A substitutional cadmium impurity at the copper site in Mg2IrCuO6 in R3, no. 146 (1 in 4) was studied in PBEsol+DMFT, where its largest persistent d-electron local moment in the paramagnet equals 0.261 Bohr magnetons and its largest instantaneous d-electron local moment equals 0.930 Bohr magnetons.
Within hybrid DFT (HSE06), the (110) surface of Ta5Nb3 in P4/mmm (11.6 Å film) is found to have a calculated band gap of 0.00 eV.
Within DFT (r2SCAN), a substitutional manganese impurity at the titanium site (site 2 of 2) in Ti3MoCo2Si3 in Amm2, no. 38 (1 in 12) (remark: doubtful) is found to have a total magnetization of the cell of 2.518 Bohr magnetons.
Within DFT (r2SCAN), the (001) surface plane of FeTi2O5 in Cmcm, no. 63 (15.0 Å film) is found to have a CBM depth below vacuum of 3.32 eV.